| compound | space group | system | functional | remark | result | measured |
|---|---|---|---|---|---|---|
| Sr₃ZrTi₂O₉ | Cmmm | -1.5% (001) biaxial strain | DFT-r2SCAN | - | maximum first-shell bond length around titanium 2.025 Å; relative change in the (001) interplanar spacing 0.864 % | - |
| NaLaTi₂O₆ | I4̄2m | - | DFT-PBE | - | mean atomic volume 12 Å³/atom | - |
| AgTlS | Pnma | - | DFT-r2SCAN | - | transverse elastic wave velocity in the polycrystal 1.175 km/s; Debye temperature Θ_D from the average sound velocity 135.8 K | - |
| InYAs2N4 | P-4m2 | - | DFT-PBE | - | average DOS within approximately ±0.2 eV of the Fermi level 0.066 states/eV per atom | - |
| ordered GaP₀.₆As₀.₄ | R3m | - | PET-OMat-S (machine-learned potential) | - | formation energy per atom -0.4 eV/atom | - |
| antiperovskite CdCNi₃ | - | - | DFT-PBE | - | crystallographic density D_x 8.672 g cm⁻³; mean nearest-neighbour (NN) spacing 2.090 Å; a-axis length 3.861 Å; avg. NN distance at the Cd site (12 neighbors) 2.730 Å | a = 3.844 Å (cubic anti-perovskite) |
| ScBi₃O₆ | R3 | - | MACE-MPA-0+D3(BJ) (machine-learned potential) | - | lowest q = 0 optical phonon frequency ν_opt (minus sign if imaginary) 79.10 cm^-1 | - |
| NaMnF₃ | Pm3̄m | - | LDA+U | doubtful | harmonic mean of the directional hole effective masses 3.024 mₑ | - |
| ordered Zn₀.₅Mg₀.₅O | P4/nmm | - | DFT-PBE | without LO-TO splitting | highest phonon wavenumber at q = 0 (without LO–TO splitting) 502 cm^-1 | - |
| BiSbSTe₂ | R3m | - | DFT (LDA) | - | CBM effective mass 0.25 mₑ | - |
| B3N2Sb | Imm2 | on the lattice of B3N2As | DFT-PBE | - | average DOS within approximately ±0.2 eV of the Fermi level 0.116 states/eV per atom | - |
| Mg2Cd3ZnTe6 | C222 | - | DFT-r2SCAN | - | a-axis length 6.457 Å; lattice parameter b 19.37 Å; lattice constant c 6.436 Å; crystallographic density D_x 5.020 g cm⁻³; mean nearest-neighbour (NN) spacing 2.751 Å; shortest Te–neighbor distance in the first coordination shell 2.669 Å | - |
| GeHfCSn | P3m1 | - | PET-OMAD-S (machine-learned potential) | - | modulus of rigidity (Hill average) 41.43 GPa; Young's modulus (Voigt–Reuss–Hill average) 109.1 GPa; elastic constant C11 145.8 GPa; elastic constant C12 65.32 GPa; elastic constant C13 65.12 GPa; elastic constant C33 229.8 GPa | - |
| 2H-SiC | P63mc | +2% biaxial strain in the (0001) plane, other dimensions held | DFT-r2SCAN | - | E_strained − E_unstrained 14.85 meV atom⁻¹; direction-averaged in-plane stress σ_ip (positive for tension) 11.64 GPa | - |
| ordered PbS₀.₂₅Se₀.₂₅Te₀.₅ | R3m | (0001) in-plane biaxial strain of +3%, no out-of-plane cell relaxation | rVV10 | - | theoretical electronic band gap 0.4 eV | - |
| MnZnGe | P2₁/m | - | DFT-PBE | - | net magnetization 0.0 μ_B/atom | - |
| Cu₂SiO₄ | I4₁/amd | - | DFT-PBEsol | - | spin polarisation near the Fermi level -5.34 %; max. atomic spin moment m_s 0.582 μ_B | - |
| InGaS2 | P-6m2 | - | r²SCAN+D3(BJ) | without LO-TO splitting | highest phonon wavenumber at q = 0 (without LO–TO splitting) 347 cm^-1 | - |
| Sc3In2N5 | C2/m | - | MACE-MPA-0 (machine-learned potential) | - | formation energy per atom -1.0 eV/atom | - |
| ordered TiS₁.₅Te₀.₅ | R3̄m | - | DFT-PBEsol | - | mean atomic volume 20 Å³/atom | - |
| matlockite-type CaHBr | - | +2% (001) biaxial strain | PBE+D3(BJ) | - | relative change in the (001) interplanar spacing -4.334 % | - |
| PtNiGeSi | Pm | - | DFT-r2SCAN | doubtful: it includes the strain energy of another functional's geometry | formation energy per atom -0.5 eV/atom | - |
| ordered Ga₀.₂Al₀.₈P₀.₆As₀.₄ | Imm2 | (001) in-plane biaxial strain of +3%, no out-of-plane cell relaxation | DFT-PBE | - | harmonic mean of the directional hole effective masses 0.244 mₑ; E_strained − E_unstrained 19.42 meV atom⁻¹; direction-averaged in-plane stress σ_ip (positive for tension) 4.498 GPa | - |
| ordered ZnS₀.₅Te₀.₅ | R3m | - | vdW-DF-cx | - | theoretical E_g (direct) 0.274 eV | - |